First-principles data

crystal  case  theory  remark  result
amorphous mixed oxide of indium, gallium and zinc in the atomic proportions 5:1:3  O atom (bonded to 2 In, 1 Ga and 1 Zn; to 1 In, 1 Ga and 1 Zn without the defect; 3.60 Å from the defect) at an O vacancy holding one H (charge -1; as H on metal; the missing O was bonded to 2 In and 2 Zn; nearest metals Zn at 1.7 Å, Zn at 2.0 Å, In at 2.3 Å, In at 2.4 Å and Ga at 3.5 Å)  r²SCAN  such values missed their lab check; a learned potential made the glass; it may ionize in a larger cell; metals trap two of the electrons, and in HSE06 such forms are almost never as stable as charge +1; the sign means little, as η is near 1  ¹⁷O quadrupolar coupling constant C_Q -3.03 MHz; η_Q 0.99
gas-phase dissociation YH(NEtMe)2⁻ → Y(NEtMe)2 + H⁻  -  ωB97M-V//ωB97X-D3(BJ)  not checked against measurements  dissociation energy at 0 K 2.79 eV
amorphous Ga-Zn oxide (Ga:Zn = 1:5)  O atom (bonded to 4 Zn; 3.35 Å from the defect) at an O vacancy (charge 0; the missing O was bonded to 4 Zn; nearest metals Zn at 1.6 Å, Zn at 1.7 Å, Zn at 1.7 Å, Zn at 2.0 Å and Zn at 3.1 Å)  r²SCAN  not checked against measurements; a learned potential made the glass; with the core hole its sign may differ  initial-state ΔBE(O 1s) vs. the O mean in the defect-free film -0.45 eV; O 1s BE shift (initial state only, same atom, defective minus pristine) 0.11 eV
GaAlAs2 in the P-4m2 structure with 3.12% substitution of Al by Cd (3.4×10²⁰ cm⁻³)  neutral dopants arranged periodically in an ordered alloy, fixed undoped r2SCAN cell, without spin-orbit interaction  TASK on r²SCAN geometries  not checked against measurements  doping-induced valence band edge shift (aligned at the host cores) 0.109 eV; Bloch character retained by the valence band edge 82 %; Cd-projected weight of the valence-band edge 3.9 %; energy shift of the bottom of the conduction band on doping, with the cores of the host atoms lined up 0.024 eV; spectral weight P_Km(k) of the conduction band edge state 99 %; CBM weight on Cd 0.1 %